DFT results

Q: What does HSE06 give for a Ru_Ge center in alpha-Ge (in its lowest form at each charge) (remark: a charge isn't stable at this strain)?
A: The Fermi level above EV at which the stable charge state changes between 0 and -1, for a hydrostatic volume change of +1.5% is 0.749 eV, the thermodynamic transition level 0/-1 above the valence band edge for +2% biaxial strain on (001), in the most stable defect orientation is 0.500 eV, the Fermi level above EV at which the stable charge state changes between 0 and -1, for the lowest-energy defect orientation at -1% strain under uniaxial stress along [110] is 0.675 eV and the Fermi level above EV at which the stable charge state changes between 0 and -1, for the lowest-energy defect orientation at +1% strain under uniaxial stress along [110] is 0.659 eV.

Task: estimate the HSE06 result for the W_Hf–Va_Hf pair in ordered Hf0.5Zr0.5O2 (No. 7) (an ordered alloy, in its lowest form at each charge) (remark: the supercell may bias an open shell's anisotropy; it may have changed its form; not checked against measurements).
Answer: Fermi level above EV at which the stable charge state changes between -2 and -3, for a hydrostatic volume change of +1.5% 3.678 eV, ε(-2/-3) − E_VBM at +2% biaxial (001) strain 3.771 eV and Fermi level above EV at which the stable charge state changes between -2 and -3, at +1% strain under uniaxial stress along [100] 3.742 eV

Q: What does HSE06 give for the N_O–N_O pair in bixbyite In2O3 (No. 206) (in its lowest form at each charge) (remark: the supercell may bias an open shell's anisotropy; a charge isn't stable at this strain; not checked against measurements)?
A: The Fermi level above EV at which the stable charge state changes between +2 and +1, for a hydrostatic volume change of +1.5% is 2.565 eV and the thermodynamic transition level +2/+1 above the valence band edge for +2% biaxial strain on (001), in the most stable defect orientation is 2.547 eV.